Calculated properties

With r2SCAN+rVV10, we obtain for the reaction O-[C3H9Si]* + Ni(dmap)2 → O-Ni(dmap)* + [C3H9Si]dmap (Ni(dmap)2 = bis(1-dimethylamino-2-propoxo)nickel) at a full inhibitor layer of (dimethylamino)trimethylsilane (bound by SiMe3(NMe2) + H* → SiC3H9* + C2H7N; 2.8 per nm²) on non-crystalline SiO2 with 4.1 surface OH groups per square nanometer (1.45 nm² supercell) (remark: not checked against measurements; one patch of a glass that a learned potential made; the slab has a lower form) a reaction energy before product desorption, relative to the separated reactants of 1.36 eV and a reaction energy including product desorption, relative to the separated reactants of 0.69 eV.
Calculations on the reaction C5H7O2* + H2O → Hacac + OH* at a full inhibitor layer of acetylacetone (enol) (bound by Hacac + OH* → C5H7O2* + H2O; 3.3 per nm²) on non-crystalline HfO2 with 6.7 surface OH groups per square nanometer (1.19 nm² supercell) with optB88-vdW//r2SCAN+rVV10 (remark: r2SCAN+rVV10 missed its lab check on layers' densities and losses; a lower path may exist; one patch of a glass that a learned potential made; the saddle may be that of another motion) yield an activation barrier relative to the adsorbed state of 1.97 eV and a transition-state energy relative to the separated reactants of 1.08 eV.
Calculations on the reaction N-H* + Ni(dmap)2 → N-Ni(dmap)* + Hdmap (Ni(dmap)2 = bis(1-dimethylamino-2-propoxo)nickel) on amorphous Si3N4 with 4.3 NH2 and 4.3 NH per 100 Å² of surface (A = 2.33 nm², P = 10 Pa) with transition-state theory on HSE06-D3(BJ)//r2SCAN+rVV10 (remark: r2SCAN+rVV10 missed its lab check on sticking probabilities; a lower, reacted state exists; a structure isn't fully relaxed; its edge-sharing tetrahedra may be unusually reactive; its electronic state is in doubt; one patch of a glass that a learned potential made; the slab has a lower form) yield an E_a(from adsorbed state, 250 °C) in the Arrhenius rate law of 1.01 eV, a log10 of the forward rate constant from the adsorbed state (s⁻¹) at 250 °C of 3.9 and a log10 of the probability of reaction per gas-surface collision at 250 °C of -3.7.
Calculations on the reaction C2H3O2* + H2 → AcOH + H* at a full inhibitor layer of acetic acid (bound by AcOH → C2H3O2* + H*; 3.2 per nm²) on pristine C54-TiSi2(001) (A = 1.57 nm², P = 10 Pa) with transition-state theory on r2SCAN+rVV10 (remark: this method missed its lab check on layers' densities and losses; other bonds change too; the slab has a lower form) yield an Arrhenius activation energy for desorption of the gaseous product at 250 °C of 0.88 eV, a log₁₀ of the Arrhenius prefactor for desorption of the gaseous reaction product, in s⁻¹, at 250 °C of 17.8 and a decadic logarithm of the rate constant for release of the gaseous product from the surface in s⁻¹ at 250 °C of 9.3.
With r2SCAN+rVV10, we obtain for the reaction Si2Cl6 → Si2Cl5* + Cl* at a full inhibitor layer of aniline (bound by aniline → C6H6N* + ½ H2; 5.4 per nm²) on clean (111) facet of Cu (1.48 nm² supercell) (remark: not checked against measurements; a surface atom is drawn up, over an unknown barrier; from a constrained structure, not a true saddle; its electronic state is in doubt) a transition-state energy relative to the separated reactants of 3.94 eV, an activation barrier relative to the adsorbed state of 4.28 eV and a change in transition-state energy on inhibition, inhibited minus uninhibited, most favourable site on each surface of 3.94 eV.
With transition-state theory on r2SCAN+rVV10, we obtain for the reaction Mo(CO)6 → Mo(CO)5* + CO* at a full inhibitor layer of bis(dimethylamino)dimethylsilane (bound by SiMe2(NMe2)2 → SiC4H12N* + C2H6N*; 1.1 per nm²) on bare TiN(100) surface (A = 1.78 nm², P = 10 Pa) (remark: not checked against measurements; no saddle was found; the product can fall back, so it assumes a further step that takes 1 s; the products lie above the transition state; with estimated vibrations) a lg(r_net / s⁻¹) per site, competing pathways excluded, T = 150 °C of -11.3, a lg(r_net / s⁻¹) per site, competing pathways excluded, T = 250 °C of -12.2 and a lg(r_net / s⁻¹) per site, competing pathways excluded, T = 350 °C of -12.7.
With r2SCAN+rVV10, we obtain for the reaction O-[C6H11]* + HfCl4 → O-HfCl3* + [C6H11]Cl* at a full inhibitor layer of 3-hexyne (bound by hexyne + H* → C6H11*; 2.8 per nm²), less one molecule per cell, on w-CoO(0001) with a bridging OH density of 5.7 × 10¹⁴ cm⁻² (Co native oxide model) (1.40 nm² supercell) (remark: an unconfirmed saddle) a Bader charge on the reacting O atom in the transition state of -1.13 e, a Bader charge on the reacting C atom in the transition state of 0.16 e, a Bader charge on the reacting Hf atom in the transition state of 2.51 e and a Bader charge on the reacting Cl atom in the transition state of -0.32 e.
With optB88-vdW//r2SCAN+rVV10, we obtain for tetrakis(dimethylamido)hafnium adsorbed on a full inhibitor layer of aniline (bound by aniline → C6H6N* + ½ H2; 4.0 per nm²) on Ru(0001)-(2×2)-O (0.25 ML, hcp sites) (1.76 nm² supercell) (remark: not checked against measurements) an adsorption energy for molecular (undissociated) adsorption, negative if favourable of -0.88 eV.
Calculations on the reaction Si-H* + Ru(EtCp)2 → Si-Ru(EtCp)* + EtCpH (Ru(EtCp)2 = bis(ethylcyclopentadienyl)ruthenium) at a full inhibitor layer of butanethiol (bound by BuSH + NH2* → C4H9S* + NH3; 3.4 per nm²), less one molecule per cell, on NH2/H-terminated Si(100)-(2×1) (one of each per dimer, all NH2 on the same side of the dimer row) (A = 1.18 nm², P = 10 Pa) with transition-state theory on r2SCAN+rVV10 (remark: not checked against measurements; a spectator ligand has slipped on or left its metal; an unconfirmed saddle; crowded by its periodic images; its electronic state is in doubt; the separated products may be too high; with estimated vibrations) yield a lg(r_net / s⁻¹) per site, competing pathways excluded, T = 150 °C of -20.2, a lg(r_net / s⁻¹) per site, competing pathways excluded, T = 250 °C of -17.0 and a lg(r_net / s⁻¹) per site, competing pathways excluded, T = 350 °C of -14.7.
With rev-vdW-DF2//r2SCAN+rVV10, we obtain for an inhibitor layer of iodoethane (bound by EtI → C2H5* + I*) on bare Mo(110) (1.54 nm² cell) (remark: r2SCAN+rVV10 missed its lab check on layers' densities and losses) a number of molecules per unit area at saturation (until sites run out or further molecules gain over 1.8 eV less than the first) of 2.6 molecules per nm².
Calculations on isopropoxodimethylaluminium adsorbed on a full inhibitor layer of butanethiol (bound by BuSH → C4H9S* + ½ H2; 6.1 per nm²) on clean (110) facet of W (A = 1.48 nm², P = 10 Pa) with transition-state theory on r2SCAN+rVV10 (remark: not checked against measurements; with estimated vibrations) yield a log10 of the equilibrium fractional coverage of the molecular (non-dissociated) precursor state at 250 °C, ignoring its reactions of -10.8.
With rev-vdW-DF2//r2SCAN+rVV10, we obtain for the reaction Ru(EtCp)(dmpd) → C14H19Ru* + H* (by C-H scission; Ru(EtCp)(dmpd) = (2,4-dimethylpentadienyl)(ethylcyclopentadienyl)ruthenium) on clean (111) facet of Pt (1.07 nm² supercell) (remark: r2SCAN+rVV10 missed its lab check on barriers; a higher saddle may lie on the way; crowded by its periodic images; its electronic state is in doubt; the adsorbed molecule has a nearly broken bond) an activation barrier relative to the adsorbed state of 0.86 eV.